Simulation summary

## Co7Ir [Fm-3m]
r2SCAN meta-GGA results
states at Fermi level with spin-orbit coupling: 0.69 per eV per atom
cohesive energy with spin-orbit coupling: 4.84 eV/atom

## CoRh2Pt8 [C2/m, #12]
r2SCAN meta-GGA results
states at Fermi level with spin-orbit coupling: 1.15 per eV per atom
cohesive energy with spin-orbit coupling: 5.18 eV/atom

## Ca2LaAu3 [P4/mmm, #123]
r2SCAN meta-GGA results
states at Fermi level with spin-orbit coupling: 0.62 per eV per atom

## Li2PbIrBr8 [P2/m, #10]
r2SCAN+rVV10 results
states at Fermi level with spin-orbit coupling: 0.43 per eV per atom

## Hg2Tl7 [P-3m1]
r2SCAN meta-GGA results
states at Fermi level with spin-orbit coupling: 0.38 per eV per atom

## La2Sc2CSb2 [I4/mmm, #139]
r2SCAN meta-GGA results
states at Fermi level with spin-orbit coupling: 0.63 per eV per atom

## Mg2InBi2 [P21/m, #11]
r2SCAN+rVV10 results
states at Fermi level with spin-orbit coupling: 0.38 per eV per atom

## PtZn2Ga [C2/m, #12]
r2SCAN meta-GGA results
states at Fermi level with spin-orbit coupling: 0.23 per eV per atom

## Pr12Pt7In [I4/mcm, #140]
r2SCAN meta-GGA results
states at Fermi level with spin-orbit coupling: 0.65 per eV per atom

## ordered Hf1.5Zr0.5N [P-3m1, #164]
r2SCAN meta-GGA results
states at Fermi level with spin-orbit coupling: 0.72 per eV per atom
cohesive energy with spin-orbit coupling: 6.90 eV/atom

## Sr2CaAu4Zn3 [P-4m2]
r2SCAN meta-GGA results
states at Fermi level with spin-orbit coupling: 0.47 per eV per atom

## Y4Ni3Bi8 [P-4m2, #115]
r2SCAN+rVV10 results
states at Fermi level with spin-orbit coupling: 0.50 per eV per atom

## Ca2Pt2Sb [C2/c]
r2SCAN meta-GGA results
states at Fermi level with spin-orbit coupling: 0.40 per eV per atom

## Sc6SnTe5 [C2/m, #12]
r2SCAN+rVV10 results
states at Fermi level with spin-orbit coupling: 0.58 per eV per atom

## La2ScSb2 [P4/mbm]
r2SCAN+rVV10 results
states at Fermi level with spin-orbit coupling: 0.85 per eV per atom

## Pt9AgSn2 [P4/mmm, #123]
r2SCAN meta-GGA results
states at Fermi level with spin-orbit coupling: 0.73 per eV per atom